Computed values

monoclinic SrCaLa2Ag2Te6 (Pm) was studied in MACE-MPA-0 (machine-learned potential), where its V/N equals 33 Å³/atom.

Within HSE06, cubic CoPt7 (Fm-3m) (-2% (001) biaxial strain) (remark: doubtful) is found to have a V/N of 15 Å³/atom.

Within Stillinger-Weber (force field), rhombohedral Cd3Zn2SSe4 (R3m) is found to have a V/N of 25 Å³/atom.

Within PBEsol, alpha-BaZrP2O8 (C2/m) is found to have a V/N of 15 Å³/atom.